Calculated properties

Compound & Case & Functional & Remark & Result \\
\hline
transition state of the gas-phase reaction CoCp(CO) + C6H5OH → CoH(OC6H5)Cp(CO) & triplet path; second reactant: a molecular model of a phenolic hydroxyl; surface modeled: an oxidised carbon mask, or a resist & ωB97X-D3(BJ) & - & imaginary frequency ν‡ (absolute value) 926 1/cm; sum of Hirshfeld atomic charges Σq over the fragment from reactant 1 0.21 e; N$_{α}$ − N$_{β}$ on the first reactant fragment 1.98 \\
the transition state of the gas-phase reaction Si(OCH3)3(CH2CH2CH3) + Si(NH2)4 → Si(NH2)(OCH3)2(CH2CH2CH3) + Si(NH2)3(OCH3) & singlet path, step 1 of 2; second reactant: a molecular model of an amino group; surface modeled: silicon nitride & ωB97X-D3(BJ) & - & imaginary frequency ν‡ (absolute value) 128 1/cm; sum of Hirshfeld atomic charges Σq over the fragment from reactant 1 -0.11 e \\
the transition state of the gas-phase reaction HfCpCl3 + Si(NH2)(OSiH3)3 → Hf(NHSi(OSiH3)3)Cl3 + CpH & singlet path; second reactant: a molecular model of an amino group on oxide; surface modeled: silicon oxynitride & ωB97X-D3(BJ) & another of the model's groups binds in the highest saddle, which may lie too low & imaginary frequency ν‡ (absolute value) 1250 1/cm; length of the extra hafnium-oxygen bond connecting the two reaction partners 2.34 Å; order of the additional hafnium-oxygen bond between the two reacting species from Mayer analysis 0.29; sum of Hirshfeld atomic charges Σq over the fragment from reactant 1 -0.05 e \\
transition state of the gas-phase abstraction Ir(MeCp)(chd) + OH → Ir(cyclo[C(CH2)CHCHCHCH])(chd) + H2O & doublet path; chd: 1,3-cyclohexadiene & ωB97X-D3(BJ) & - & imaginary frequency ν‡ (absolute value) 305 1/cm; sum of Hirshfeld atomic charges Σq over the fragment from reactant 1 0.08 e; N$_{α}$ − N$_{β}$ on the first reactant fragment 0.28 \\
transition state of the gas-phase ligand exchange Ir(acac)(CO)2 + Si2H6 → IrH(CO)2 + CH3C(O)CHC(CH3)OSiH2SiH3 & singlet path, step 2 of 2; acac: acetylacetonate & ωB97X-D3(BJ) & - & imaginary frequency ν‡ (absolute value) 202 1/cm; length of the extra iridium-silicon bond connecting the two reaction partners 2.49 Å; order of the additional iridium-silicon bond between the two reacting species from Mayer analysis 0.67; sum of Hirshfeld atomic charges Σq over the fragment from reactant 1 0.13 e \\
the transition state of the gas-phase addition WOF4 + CH3OH → W(CH3O)(OH)F4 & singlet path & ωB97X-V & - & imaginary frequency ν‡ (absolute value) 1441 1/cm; sum of Hirshfeld atomic charges Σq over the fragment from reactant 1 -0.12 e \\
the transition state of the gas-phase protolysis TiI4 + N2H4 → Ti(NH2NH)I3 + HI & singlet path, step 2 of 2 & ωB97X-D3(BJ) & - & imaginary frequency ν‡ (absolute value) 657 1/cm; sum of Hirshfeld atomic charges Σq over the fragment from reactant 1 -0.27 e \\
transition state for the gas-phase protolysis reaction SiH$_{3}$N(CH$_{3}$)$_{2}$ + HI → SiH$_{3}$I + HN(CH$_{3}$)$_{2}$ & 2-step reaction in the singlet state, step 2 & ωB97X-D3(BJ) & - & imaginary frequency ν‡ (absolute value) 216 1/cm; sum of Hirshfeld atomic charges Σq over the fragment from reactant 1 0.20 e \\
gas-phase ligand-exchange TS for MoO$_{2}$Cl$_{2}$ + Si$_{2}$H$_{6}$ → MoH(O)$_{2}$Cl + SiH$_{3}$SiH$_{2}$Cl & singlet-state reaction & ωB97X-D3(BJ) & - & imaginary frequency ν‡ (absolute value) 224 1/cm; length of the extra molybdenum-silicon bond connecting the two reaction partners 3.17 Å; order of the additional molybdenum-silicon bond between the two reacting species from Mayer analysis 0.20; sum of Hirshfeld atomic charges Σq over the fragment from reactant 1 -0.06 e \\
the transition state of the gas-phase reaction MoOF4 + Si(NH2)4 → Mo(NHSi(NH2)3)(OH)F4 & singlet path; second reactant: a molecular model of an amino group; surface modeled: silicon nitride & ωB97X-D3(BJ) & another of the model's groups binds in the highest saddle, which may lie too low & imaginary frequency ν‡ (absolute value) 1082 1/cm; length of the extra molybdenum-nitrogen bond connecting the two reaction partners 2.25 Å; order of the additional molybdenum-nitrogen bond between the two reacting species from Mayer analysis 0.63; sum of Hirshfeld atomic charges Σq over the fragment from reactant 1 -0.26 e \\
transition state of the gas-phase reaction Hf(N(CH3)2)4 + Si(NH2)4 → Hf(NHSi(NH2)3)(N(CH3)2)3 + HN(CH3)2 & singlet path; second reactant: a molecular model of an amino group; surface modeled: silicon nitride & ωB97X-D3(BJ) & another of the model's groups binds in the highest saddle, which may lie too low & imaginary frequency ν‡ (absolute value) 1085 1/cm; length of the extra hafnium-nitrogen bond connecting the two reaction partners 2.43 Å; order of the additional hafnium-nitrogen bond between the two reacting species from Mayer analysis 0.39; sum of Hirshfeld atomic charges Σq over the fragment from reactant 1 -0.15 e \\
transition state of the gas-phase reaction MoOF4 + HOSiH2OSiH2OH → Mo(OSiH2OSiH2OH)(OH)F4 & singlet path; second reactant: a molecular model of a pair of neighbouring silanols; surface modeled: silica & ωB97X-V & - & imaginary frequency ν‡ (absolute value) 1334 1/cm; sum of Hirshfeld atomic charges Σq over the fragment from reactant 1 0.05 e \\
transition state of the gas-phase ligand exchange MoF6 + Al(N(CH3)2)3 → Mo(N(CH3)2)F5 + Al(N(CH3)2)2F & 2-step reaction in the singlet state, step 1 & ωB97X-D3(BJ) & - & imaginary frequency ν‡ (absolute value) 133 1/cm; sum of Hirshfeld atomic charges Σq over the fragment from reactant 1 0.11 e \\
transition state of the gas-phase protolysis Si(CH3)3(N(CH3)2) + N2H4 → Si(CH3)3(NHNH2) + HN(CH3)2 & singlet-state reaction & ωB97X-D3(BJ) & - & imaginary frequency ν‡ (absolute value) 1061 1/cm; sum of Hirshfeld atomic charges Σq over the fragment from reactant 1 0.07 e \\
transition state for the gas-phase addition reaction RuOF$_{4}$ + H$_{2}$O → Ru(OH)$_{2}$F$_{4}$ & on the triplet potential energy surface & ωB97X-D3(BJ) & spin-contaminated & imaginary frequency ν‡ (absolute value) 1128 1/cm; sum of Hirshfeld atomic charges Σq over the fragment from reactant 1 -0.05 e; N$_{α}$ − N$_{β}$ on the first reactant fragment 1.96 \\
[C$_{6}$H$_{5}$NH$_{2}$···Si(NH$_{2}$)(OSiH$_{3}$)$_{3}$]‡ transition state on the gas-phase pathway to NH$_{3}$ + Si(OSiH$_{3}$)$_{3}$(NHC$_{6}$H$_{5}$) & singlet path; second reactant: a molecular model of an amino group on oxide; surface modeled: silicon oxynitride & ωB97X-D3(BJ) & - & imaginary frequency ν‡ (absolute value) 1302 1/cm; sum of Hirshfeld atomic charges Σq over the fragment from reactant 1 0.22 e \\
transition state of the gas-phase reaction Si(CH3)3(N(CH3)2) + Si(NH2)4 → Si(CH3)3(NHSi(NH2)3) + HN(CH3)2 & singlet path; second reactant: a molecular model of an amino group; surface modeled: silicon nitride & ωB97X-D3(BJ) & - & imaginary frequency ν‡ (absolute value) 416 1/cm; sum of Hirshfeld atomic charges Σq over the fragment from reactant 1 0.21 e \\
transition state for the protolysis reaction PtCl₂(CO)₂ + CH₃CH(CH₃)OH → Pt(CH₃CH(CH₃)O)Cl(CO)₂ + HCl in the gas phase & singlet channel, step 1 out of 2 & ωB97X-D3(BJ) & - & imaginary frequency ν‡ (absolute value) 130 1/cm; sum of Hirshfeld atomic charges Σq over the fragment from reactant 1 -0.08 e \\
gas-phase ligand-exchange TS for SiH$_{2}$Cl$_{2}$ + SiH$_{2}$I$_{2}$ → SiHCl$_{2}$I + SiH$_{3}$I & singlet-state reaction & ωB97X-D3(BJ) & - & imaginary frequency ν‡ (absolute value) 143 1/cm; Si–Si distance (additional bond between the reactants) 2.91 Å; Mayer bond order for the extra Si-Si bond linking the two reactants 0.20; sum of Hirshfeld atomic charges Σq over the fragment from reactant 1 0.07 e \\
transition state of the gas-phase protolysis Ir(EtCp)(cod) + CH3OH → Ir(CH3O)(cod) + EtCpH & singlet path; EtCpH: 1-ethylcyclopentadiene, cod: 1,5-cyclooctadiene & ωB97X-D3(BJ) & - & imaginary frequency ν‡ (absolute value) 800 1/cm; sum of Hirshfeld atomic charges Σq over the fragment from reactant 1 0.05 e \\
transition state for the oxidative addition reaction RhCl(PF₃)₂ + CH₃CH₂I → Rh(C₂H₅)ClI(PF₃)₂ in the gas phase & S = 0 pathway & ωB97X-D3(BJ) & - & imaginary frequency ν‡ (absolute value) 304 1/cm; sum of Hirshfeld atomic charges Σq over the fragment from reactant 1 -0.12 e \\
the transition state of the gas-phase oxygen transfer RhCl3 + N2O → RhOCl3 + N2 & singlet path & ωB97X-D3(BJ) & - & imaginary frequency ν‡ (absolute value) 725 1/cm; sum of Hirshfeld atomic charges Σq over the fragment from reactant 1 -0.04 e \\
the transition state of the gas-phase reaction Hf(CH3)2Cp2 + Si(NH2)4 → Hf(NHSi(NH2)3)(CH3)2Cp + CpH & singlet path; second reactant: a molecular model of an amino group; surface modeled: silicon nitride & ωB97X-D3(BJ) & another of the model's groups binds in the highest saddle, which may lie too low & imaginary frequency ν‡ (absolute value) 1514 1/cm; length of the extra hafnium-nitrogen bond connecting the two reaction partners 2.39 Å; order of the additional hafnium-nitrogen bond between the two reacting species from Mayer analysis 0.42; sum of Hirshfeld atomic charges Σq over the fragment from reactant 1 -0.16 e \\
transition state for the gas-phase protolysis reaction TiI₄ + HCl → TiClI₃ + HI & S = 0 pathway & ωB97X-D3(BJ) & - & imaginary frequency ν‡ (absolute value) 627 1/cm; sum of Hirshfeld atomic charges Σq over the fragment from reactant 1 0.01 e \\
transition state for the gas-phase addition reaction VOCl$_{3}$ + HCl → V(OH)Cl$_{4}$ & singlet-state reaction & ωB97X-D3(BJ) & - & imaginary frequency ν‡ (absolute value) 760 1/cm; sum of Hirshfeld atomic charges Σq over the fragment from reactant 1 0.08 e \\
the transition state of the gas-phase oxidative addition Rh(acac) + CH3OH → RhH(CH3O)(acac) & triplet path; acac: acetylacetonate & ωB97X-D3(BJ) & - & imaginary frequency ν‡ (absolute value) 1275 1/cm; sum of Hirshfeld atomic charges Σq over the fragment from reactant 1 0.11 e; N$_{α}$ − N$_{β}$ on the first reactant fragment 1.81 \\
transition state of the gas-phase reaction Ru(tmm)(CO)2 + SiH3NHSiH3 → RuH(N(SiH3)2)(tmm)(CO)2 & singlet path; second reactant: a molecular model of an imide bridge; surface modeled: silicon nitride; tmm: trimethylenemethane & ωB97X-D3(BJ) & - & imaginary frequency ν‡ (absolute value) 679 1/cm; length of the extra carbon-hydrogen bond connecting the two reaction partners 1.86 Å; order of the additional carbon-hydrogen bond between the two reacting species from Mayer analysis 0.16; sum of Hirshfeld atomic charges Σq over the fragment from reactant 1 0.33 e \\
transition state of the gas-phase protolysis Ir(MeCp)(cod) + HCl → Ir(cod)Cl + MeCpH & singlet path; MeCpH: 1-methylcyclopentadiene, cod: 1,5-cyclooctadiene & ωB97X-D3(BJ) & - & imaginary frequency ν‡ (absolute value) 278 1/cm; sum of Hirshfeld atomic charges Σq over the fragment from reactant 1 0.52 e \\
gas-phase ligand-exchange TS for SiCl$_{4}$ + Zn(C$_{2}$H$_{5}$)$_{2}$ → SiCl$_{3}$CH$_{2}$CH$_{3}$ + Zn(C$_{2}$H$_{5}$)Cl & singlet-state reaction & ωB97X-D3(BJ) & - & imaginary frequency ν‡ (absolute value) 203 1/cm; length of the extra chlorine-zinc bond connecting the two reaction partners 2.68 Å; order of the additional chlorine-zinc bond between the two reacting species from Mayer analysis 0.21; length of the extra silicon-zinc bond connecting the two reaction partners 2.74 Å; order of the additional silicon-zinc bond between the two reacting species from Mayer analysis 0.13; sum of Hirshfeld atomic charges Σq over the fragment from reactant 1 -0.08 e \\
ScBr$_{3}$ + Si$_{2}$H$_{6}$ → Sc(SiH$_{3}$)Br$_{2}$ + SiH$_{3}$Br silylation transition state in the gas phase & singlet-state reaction & ωB97X-D3(BJ) & - & imaginary frequency ν‡ (absolute value) 192 1/cm; length of the extra scandium-silicon bond connecting the two reaction partners 3.22 Å; order of the additional scandium-silicon bond between the two reacting species from Mayer analysis 0.17; length of the extra scandium-hydrogen bond connecting the two reaction partners 2.17 Å; order of the additional scandium-hydrogen bond between the two reacting species from Mayer analysis 0.22; sum of Hirshfeld atomic charges Σq over the fragment from reactant 1 -0.08 e \\
saddle point on the gas-phase reaction path from SiCl(CH$_{3}$)$_{3}$ + SiH$_{3}$NHSiH$_{3}$ to Si(CH$_{3}$)$_{3}$(N(SiH$_{3}$)$_{2}$) + HCl & singlet path; second reactant: a molecular model of an imide bridge; surface modeled: silicon nitride & ωB97X-D3(BJ) & - & imaginary frequency ν‡ (absolute value) 129 1/cm; sum of Hirshfeld atomic charges Σq over the fragment from reactant 1 -0.21 e \\
transition state for the gas-phase protolysis reaction NbBr$_{5}$ + HCl → NbBr$_{4}$Cl + HBr & singlet-state reaction & ωB97X-D3(BJ) & - & imaginary frequency ν‡ (absolute value) 571 1/cm; sum of Hirshfeld atomic charges Σq over the fragment from reactant 1 0.05 e \\